Simulation summary

RhRuCa2Ge2 [P-4m2] by PBEsol -> resistivity–mean free path product in the basal plane 19.30 10⁻¹⁶ Ω m², c-axis resistivity–mean free path product 26.72 10⁻¹⁶ Ω m², polycrystalline Poisson's ratio ν (Hill average) 0.246, longitudinal wave speed cL in a polycrystal 4.806 km/s, aggregate shear-wave velocity VS 2.788 km/s, Debye temperature from elastic constants 339.6 K